Calculated properties

r²SCAN run on Ba3Cu2O4F2 (I4/mmm) finished: average on-site harmonic force constant for barium = 115 N/m, average on-site harmonic force constant for copper = 189 N/m, average on-site harmonic force constant for oxygen = 118 N/m, average on-site harmonic force constant for fluorine = 36 N/m
r²SCAN+U+rVV10 run on molybdenum(IV) oxide (#160) finished: average on-site harmonic force constant for molybdenum = 665 N/m, average on-site harmonic force constant for oxygen = 274 N/m
r²SCAN+rVV10 run on UBa3TlS6 (#167) finished: average on-site harmonic force constant for thallium = 33 N/m, average on-site harmonic force constant for barium = 64 N/m, average on-site harmonic force constant for uranium = 270 N/m, average on-site harmonic force constant for sulfur = 81 N/m
r²SCAN run on Sc(TeO3)F (Pnna) finished: average on-site harmonic force constant for scandium = 259 N/m, average on-site harmonic force constant for tellurium = 469 N/m, average on-site harmonic force constant for oxygen = 213 N/m, average on-site harmonic force constant for fluorine = 104 N/m
r²SCAN run on ThPdIn (P-62m) finished: average on-site harmonic force constant for thorium = 104 N/m, average on-site harmonic force constant for palladium = 75 N/m, average on-site harmonic force constant for indium = 106 N/m
r²SCAN run on RhSr2BaO5 (#71) finished: average on-site harmonic force constant for barium = 73 N/m, average on-site harmonic force constant for strontium = 141 N/m, average on-site harmonic force constant for rhodium = 509 N/m, average on-site harmonic force constant for oxygen = 144 N/m
r²SCAN run on Hf2YF11 (#72) finished: average on-site harmonic force constant for yttrium = 240 N/m, average on-site harmonic force constant for hafnium = 496 N/m, average on-site harmonic force constant for fluorine = 133 N/m
r²SCAN run on Sc2BaF8 (#12) finished: average on-site harmonic force constant for barium = 118 N/m, average on-site harmonic force constant for scandium = 242 N/m, average on-site harmonic force constant for fluorine = 113 N/m
r²SCAN run on Co2FeSi (Fm-3m) finished: average on-site harmonic force constant for cobalt = 201 N/m, average on-site harmonic force constant for iron = 207 N/m, average on-site harmonic force constant for silicon = 170 N/m
r²SCAN run on CuInSeS (Cc) finished: average on-site harmonic force constant for copper = 57 N/m, average on-site harmonic force constant for indium = 140 N/m, average on-site harmonic force constant for selenium = 128 N/m, average on-site harmonic force constant for sulfur = 139 N/m
r²SCAN+U run on NiBa2Te4O10Cl2 (#2) finished: average on-site harmonic force constant for barium = 91 N/m, average on-site harmonic force constant for nickel = 179 N/m, average on-site harmonic force constant for tellurium = 442 N/m, average on-site harmonic force constant for chlorine = 50 N/m, average on-site harmonic force constant for oxygen = 201 N/m
r²SCAN+U run on Mo2VCrO6 (#146) finished: average on-site harmonic force constant for chromium = 307 N/m, average on-site harmonic force constant for vanadium = 261 N/m, average on-site harmonic force constant for molybdenum = 357 N/m, average on-site harmonic force constant for oxygen = 216 N/m
r²SCAN run on Ga3Ti5 (#193) finished: average on-site harmonic force constant for titanium = 134 N/m, average on-site harmonic force constant for gallium = 147 N/m
r²SCAN run on Sn5O10P2 (#2) finished: average on-site harmonic force constant for tin = 173 N/m, average on-site harmonic force constant for phosphorus = 957 N/m, average on-site harmonic force constant for oxygen = 284 N/m
r²SCAN+rVV10 run on MgSb2F12 (C2) finished: average on-site harmonic force constant for magnesium = 169 N/m, average on-site harmonic force constant for antimony = 802 N/m, average on-site harmonic force constant for fluorine = 171 N/m
r²SCAN run on Na5TaO5 (C2/c) finished: average on-site harmonic force constant for sodium = 69 N/m, average on-site harmonic force constant for tantalum = 642 N/m, average on-site harmonic force constant for oxygen = 190 N/m
r²SCAN run on tungsten digermanide (#62) finished: average on-site harmonic force constant for tungsten = 302 N/m, average on-site harmonic force constant for germanium = 189 N/m
r²SCAN+U run on Li2FeBr4 (Cmmm) finished: average on-site harmonic force constant for lithium = 19 N/m, average on-site harmonic force constant for iron = 81 N/m, average on-site harmonic force constant for bromine = 54 N/m
r²SCAN run on Zn3SeS2 (Cc) finished: average on-site harmonic force constant for zinc = 107 N/m, average on-site harmonic force constant for selenium = 151 N/m, average on-site harmonic force constant for sulfur = 152 N/m
r²SCAN run on magnesium hydrogen selenite (#14) finished: average on-site harmonic force constant for magnesium = 159 N/m, average on-site harmonic force constant for hydrogen = 201 N/m, average on-site harmonic force constant for selenium = 564 N/m, average on-site harmonic force constant for oxygen = 290 N/m
r²SCAN run on MgCuAs2O7 (#14) finished: average on-site harmonic force constant for copper = 190 N/m, average on-site harmonic force constant for magnesium = 143 N/m, average on-site harmonic force constant for arsenic = 782 N/m, average on-site harmonic force constant for oxygen = 286 N/m
r²SCAN+rVV10 run on C12H12Ag2CoN8 (#114) finished: average on-site harmonic force constant for silver = 154 N/m, average on-site harmonic force constant for cobalt = 253 N/m, average on-site harmonic force constant for carbon = 818 N/m, average on-site harmonic force constant for nitrogen = 636 N/m, average on-site harmonic force constant for hydrogen = 230 N/m
r²SCAN run on scandium sesquisulfide (#70) finished: average on-site harmonic force constant for scandium = 137 N/m, average on-site harmonic force constant for sulfur = 120 N/m
r²SCAN run on ScB4 (#127) finished: average on-site harmonic force constant for scandium = 76 N/m, average on-site harmonic force constant for boron = 356 N/m
r²SCAN+rVV10 run on dicesium sodium yttrium hexachloride (#225) finished: average on-site harmonic force constant for cesium = 19 N/m, average on-site harmonic force constant for sodium = 46 N/m, average on-site harmonic force constant for yttrium = 182 N/m, average on-site harmonic force constant for chlorine = 55 N/m
r²SCAN run on x-C2S finished: average on-site harmonic force constant for calcium = 147 N/m, average on-site harmonic force constant for silicon = 743 N/m, average on-site harmonic force constant for oxygen = 266 N/m
r²SCAN run on Sc2CdS4 (#227) finished: average on-site harmonic force constant for cadmium = 93 N/m, average on-site harmonic force constant for scandium = 132 N/m, average on-site harmonic force constant for sulfur = 122 N/m
r²SCAN run on Pt2PdMgO6 (#65) finished: average on-site harmonic force constant for magnesium = 93 N/m, average on-site harmonic force constant for palladium = 418 N/m, average on-site harmonic force constant for platinum = 661 N/m, average on-site harmonic force constant for oxygen = 284 N/m
r²SCAN+rVV10 run on In5AuTe8 (#5) finished: average on-site harmonic force constant for gold = 49 N/m, average on-site harmonic force constant for indium = 110 N/m, average on-site harmonic force constant for tellurium = 98 N/m
r²SCAN run on β-Cu2V2O7 (C2/c) finished: average on-site harmonic force constant for copper = 199 N/m, average on-site harmonic force constant for vanadium = 740 N/m, average on-site harmonic force constant for oxygen = 249 N/m
r²SCAN run on Ca4Nb2O9 (P21/c) finished: average on-site harmonic force constant for calcium = 137 N/m, average on-site harmonic force constant for niobium = 484 N/m, average on-site harmonic force constant for oxygen = 189 N/m
r²SCAN run on Pu2CdMgO8 (#65) finished: average on-site harmonic force constant for magnesium = 109 N/m, average on-site harmonic force constant for cadmium = 153 N/m, average on-site harmonic force constant for plutonium = 633 N/m, average on-site harmonic force constant for oxygen = 162 N/m